Calculated properties

| Formula | System | Functional | Remark | Solute binding energy relative to a substitutional site in bulk Ru, negative if bound [eV] |
|---|---|---|---|---|
| silicon at the (20-21)[1-210] symmetric tilt grain boundary in hcp ruthenium | replacing ruthenium 1.2 Å from the grain-boundary plane, one solute atom for every 0.72 nm² | DFT-r2SCAN | this method missed its lab check | -0.66 |